Calculated properties

Formula  Symmetry  System  Theory  Remark  Result
BaW7O9  P4/mmm  -  r²SCAN  -  near-Fermi-level density of states (DOS, window half-width ≈ 0.4 eV) 0.538 states/eV per atom
CoPt12Li3  P4/mmm  -  r²SCAN  -  near-Fermi-level density of states (DOS, window half-width ≈ 0.4 eV) 0.630 states/eV per atom; electron spin polarization in an energy window around E_F -8.74 %; maximum site-projected spin moment 2.240 μB
Cr4SiN3  P63/mmc, hexagonal  -  r²SCAN  not the ground state  near-Fermi-level density of states (DOS, window half-width ≈ 0.4 eV) 0.383 states/eV per atom; electron spin polarization in an energy window around E_F 43.92 %; maximum site-projected spin moment 2.819 μB
NbHfSi4C6  Cm, monoclinic  -  HSE06  -  near-Fermi-level density of states (DOS, window half-width ≈ 0.4 eV) 0.248 states/eV per atom
Ni4SiGe  Pmn21, orthorhombic  -  AM05  -  near-Fermi-level density of states (DOS, window half-width ≈ 0.4 eV) 0.422 states/eV per atom
Sn6Ge5Si  P3m1, trigonal  under biaxial strain of -2.4% in the (0001) plane, other dimensions fixed  PBEsol  -  near-Fermi-level density of states (DOS, window half-width ≈ 0.4 eV) 0.208 states/eV per atom; average in-plane normal stress (+ tensile, − compressive) -3.124 GPa
BaNi2Zn3  Cmcm  +3.38% shear strain between [001] and [010]  PBEsol  -  near-Fermi-level density of states (DOS, window half-width ≈ 0.4 eV) 0.576 states/eV per atom; strain energy E_s 2.865 meV atom⁻¹; tangential stress 1.585 GPa
molybdenum tungsten silicide MoWSi4  P4/nmm, tetragonal  -  WC  -  near-Fermi-level density of states (DOS, window half-width ≈ 0.4 eV) 0.112 states/eV per atom
InB2As3  P63/m, hexagonal  -  LDA  -  near-Fermi-level density of states (DOS, window half-width ≈ 0.4 eV) 0.158 states/eV per atom
Pt4Cu2Se3S3  P3m1  -  TASK  -  near-Fermi-level density of states (DOS, window half-width ≈ 0.4 eV) 0.252 states/eV per atom
IrCoNi4Al6 intermetallic  I4mm, tetragonal  -  MS2  -  near-Fermi-level density of states (DOS, window half-width ≈ 0.4 eV) 0.480 states/eV per atom
tantalum niobium boride TaNbB4  Cmmm, orthorhombic  -  r2SCAN+SOC  -  near-Fermi-level density of states (DOS, window half-width ≈ 0.4 eV) 0.304 states/eV per atom; configurational energy (P6/mmm ordering taken as zero) 0.167 meV atom⁻¹